At the rev-vdW-DF2 level, Na3AgAu2C6 in C2/m shows an average electron effective mass of 0.30 m0.
According to DFT-HSE06, the point defect v_Mo⁰ (15-fold site) in Mo4Fe3 in Cmmm (42-atom supercell, Fe-rich conditions) (remark: doubtful: it includes the strain energy of another functional's geometry) has a ΔEf of 3.17 eV.
According to MACE-MPA-0 (machine-learned potential), PbSnSSe in R3m has a formation energy from the elements of -0.49 eV atom⁻¹.
At the DFT-PBEsol level, the Sc4Rh2CoPd(10-10) surface in R-3m (slab thickness = 5.2 Å) shows a density of states within about 0.2 eV of the Fermi energy of 0.723 states/eV per atom.
According to WC, Li6Nb2PO6 in P1 (dopant pair: middle) (remark: doubtful: it includes the strain energy of another functional's geometry) has an E_int of the pair (< 0 for attraction) of -0.363 eV.
According to PET-OMAD-S (machine-learned potential), Mg3HfAu4 in P4/mmm (remark: without LO-TO splitting) has a highest-frequency Γ mode without LO–TO splitting of 268 cm⁻¹.
According to SevenNet-l3i5 (machine-learned potential), the point defect v_Ba⁰ (next to 4 Au and 3 Cu) in Ba2AuCu in Pmc2_1 (pure-element reservoirs, 32-atom supercell) has a ΔEf of 1.23 eV.
According to EAM (force field), the ZrPd2Au(100) surface in I4/mmm (slab thickness = 4.0 Å) has a surface energy γ of 1.50 J m-2.
According to mBEEF, the (100) surface of Ag2GeS3 in Imm2 (7.6 Å film) has an EA of 4.34 eV.
At the DFT (LDA) level, the SrIn8(100) surface in I4/mmm (slab thickness = 4.9 Å) (remark: doubtful) shows a density of states within about 0.2 eV of the Fermi energy of 0.881 states/eV per atom.
At the DFT-HSE06 level, the (10-11) surface of Yb5Si3 in P63/mcm (7.1 Å film) (remark: doubtful: the cells may differ in a second way, such as a distortion that only some of them made, so their differences needn't come from the stated change) shows a workfunction of 3.27 eV.
At the DFT-PBEsol level, the point defect v_Te⁰ in SnTe2 in P-3m1 (27 atoms per supercell) (remark: doubtful) shows a density of states within about 0.4 eV of the Fermi energy of 0.584 states/eV per atom.